Calculated properties

According to DFT-PBEsol, a neutral Au-on-S antisite defect in AuRbS2Zn (Cmme) (30-atom supercell, elemental reference states) has a defect formation energy of 3.10 eV.

At the DFT-r2SCAN level, a neutral N vacancy in MoN (Pm-3m) (24-atom cell) shows a mean density of states in a window of roughly ±0.4 eV centred on E_F of 0.429 states/eV per atom.

At the DFT-HSE06 level, the neutral N vacancy (next to 1 Ge) in GeN8Y6Zn (P-42m) (32-atom supercell, elemental reference states) (remark: doubtful: it includes the strain energy of another functional's geometry) shows a defect formation energy of 2.46 eV.

At the DFT (LDA) level, a (0001) slab of In3Ir2 (P-3m1) (t_film = 22.0 Å) shows a mean density of states in a window of roughly ±0.2 eV centred on E_F of 0.558 states/eV per atom.

At the DFT-HSE06 level, AlCuNiZn (P4mm) shows a mean density of states in a window of roughly ±0.2 eV centred on E_F of 0.263 states/eV per atom and an average band velocity magnitude at E_F of 10.88 10⁵ m/s.

At the r2SCANh level, Cr2InO8Sc (P-3m1) shows a 50th-percentile optical transition energy of 6.417 eV.

At the DFT-r2SCAN level, a (100) slab of Mo8V3 (C2/m) (t_film = 9.4 Å) shows a mean NN distance of 2.600 Å, an extent of the slab's atomic coordinates along the surface normal of 8.439 Å and a shortest interatomic distance of 2.445 Å.

At the DFT-PBEsol level, a neutral Mg-on-Cu antisite defect in Cu6MgO8 (Fm-3m) (30-atom supercell, elemental reference states) shows a defect formation energy of -3.09 eV.